When a two-dimensional (2D) nanosheet of BiSbSe$_2$Te is calculated with PBE+D3(BJ), the ionization potential is 5.56 eV. We ran r2SCAN on ordered In$_{0.5}$Ga$_{0.5}$P$_{0.5}$As$_{0.5}$ (#25) ((1,1) superlattice) and found that its electron effective mass is 0.06 m_e. We ran optB88-vdW on ordered PbSnSTe$_{0.5}$Se$_{0.5}$ (#7) ((2,2) superlattice) and found that its formation energy is -0.54 eV/atom. We ran r²SCAN+rVV10 on SnGeSeTe (Pm) and found that its volume is 28.1 Å³/atom.